Simulation summary

## dititanium trisulfide (P2<sub>1</sub>/m, #11)
DFT-r2SCAN results
CIELAB lightness: 62
color coordinate a*: -2
color parameter b*: 2
metric chroma C*<sub>ab</sub>: 2

## MgHf<sub>4</sub>Zr<sub>5</sub> (P4/mmm, #123)
DFT-r2SCAN results
CIELAB lightness: 80
color coordinate a*: 2
color parameter b*: 5
metric chroma C*<sub>ab</sub>: 5

## PrCu3Ru4O12 (Im-3)
r²SCAN+U results
CIELAB lightness: 55
color coordinate a*: -4
color parameter b*: -8
metric chroma C*<sub>ab</sub>: 9

## Li2NiPdCd2In2 (P-4m2)
DFT-r2SCAN results
CIELAB lightness: 78
color coordinate a*: 3
color parameter b*: 1
metric chroma C*<sub>ab</sub>: 3

## Ti<sub>2</sub>Ni<sub>2</sub>Ag (P4/mbm, #127)
DFT-r2SCAN results
CIELAB lightness: 78
color coordinate a*: 2
color parameter b*: -1
metric chroma C*<sub>ab</sub>: 2

## La<sub>7</sub>Zn (Fm-3m, #225)
DFT-r2SCAN results
CIELAB lightness: 90
color coordinate a*: -1
color parameter b*: -1
metric chroma C*<sub>ab</sub>: 1

## Ti<sub>3</sub>NiAl<sub>3</sub>Si<sub>2</sub> (P-62m, #189)
DFT-r2SCAN results
CIELAB lightness: 75
color coordinate a*: 2
color parameter b*: 0.00
metric chroma C*<sub>ab</sub>: 2

## Zr2AlGe3 (Amm2)
DFT-r2SCAN results
CIELAB lightness: 77
color coordinate a*: 0.00
color parameter b*: -1
metric chroma C*<sub>ab</sub>: 1

## Y4RhIn12 (Im-3m)
DFT-r2SCAN results
CIELAB lightness: 82
color coordinate a*: 0.00
color parameter b*: -1
metric chroma C*<sub>ab</sub>: 1

## La<sub>3</sub>Ag<sub>2</sub>Ga<sub>4</sub> (C2/m, #12)
DFT-r2SCAN results
CIELAB lightness: 79
color coordinate a*: 2
color parameter b*: 3
metric chroma C*<sub>ab</sub>: 4

## Y<sub>5</sub>GeP<sub>4</sub> (I4/m, #87)
DFT-r2SCAN results
CIELAB lightness: 63
color coordinate a*: 2
color parameter b*: 1
metric chroma C*<sub>ab</sub>: 2

## AgAuZn<sub>5</sub> (Imma, #74)
DFT-r2SCAN results
CIELAB lightness: 85
color coordinate a*: -2
color parameter b*: -4
metric chroma C*<sub>ab</sub>: 4